Simulation summary

Within r²SCAN+rVV10, V (110) on a LiTaO₃ (10−10) substrate is found to have a spacing of 1.32 Å.
Os (0001) on a MgCO₃ (10−14) substrate was studied in r²SCAN+rVV10, where its spacing equals 2.28 Å.
Within r²SCAN+rVV10, Sc (0001) on a LaScO₃ (100) substrate is found to have a spacing of 1.33 Å.
Within r²SCAN+rVV10, Re (0001) on a rutile-type TiO₂ (101) substrate is found to have a spacing of 1.35 Å.
Within r²SCAN+rVV10, TiN(001) on TaN(110) (rock salt structure) is found to have a spacing of 2.03 Å.
Ca(111) on ZrO2(001) (tetragonal zirconia structure) was studied in r²SCAN+rVV10, where its spacing equals 1.83 Å.
Within r²SCAN+rVV10, Ti (0001) on a KCl (001) substrate is found to have a spacing of 2.00 Å.
Ru (0001) on a Sb₂O₃ (100) substrate was studied in r²SCAN+rVV10, where its spacing equals 2.16 Å.
Al (001) on an YF₃ (111) substrate was studied in r²SCAN+rVV10, where its spacing equals 1.62 Å.
Within r²SCAN+rVV10, Ti (0001) on an α-silicon nitride-type Si₃N₄ (0001) substrate is found to have a spacing of 1.62 Å.
Within r²SCAN+rVV10, Au (001) on a zinc blende-type SiC (110) substrate is found to have a spacing of 1.97 Å.
Within r²SCAN+rVV10, Bi (0001) on a HfGeO₄ (001) substrate is found to have a spacing of 2.92 Å.
Cr (110) on a MgWO₄ (−111) substrate was studied in r²SCAN+rVV10, where its spacing equals 1.33 Å.
Within r²SCAN+rVV10, Pt (001) on a SrO (001) substrate is found to have a spacing of 2.48 Å.
Within r²SCAN+rVV10, Pt (001) on a SrF₂ (110) substrate is found to have a spacing of 2.46 Å.
Within r²SCAN+rVV10, Pt (111) on a ZrSiO₄ (101) substrate is found to have a spacing of 2.34 Å.
Cu (001) on a corundum-type Al₂O₃ (01−12) substrate was studied in r²SCAN+rVV10, where its spacing equals 2.03 Å.
Au(001) on Li-ended LiAlO2(101) (γ-LiAlO2 structure) was studied in r²SCAN+rVV10, where its spacing equals 0.81 Å.
Ta(110) on TaN(001) (rock salt structure) was studied in r²SCAN+rVV10, where its spacing equals 2.25 Å.
Within r²SCAN+rVV10, Ag (001) on an AlF₃ (11−20) substrate is found to have a spacing of 2.52 Å.
Within r²SCAN+rVV10, Co(0001) on HfGeO4(001) (scheelite structure) is found to have a spacing of 1.37 Å.
Within r²SCAN+rVV10, Ni (111) on a Ti-terminated PbTiO₃ (100) substrate is found to have a spacing of 1.99 Å.
Within r²SCAN+rVV10, Sr(111) on CaF2(110) (fluorite structure) is found to have a spacing of 2.40 Å.
Within r²SCAN+rVV10, Ga(010) on La-ended La2SiO5(010) (X1 oxyorthosilicate structure) is found to have a spacing of 1.85 Å.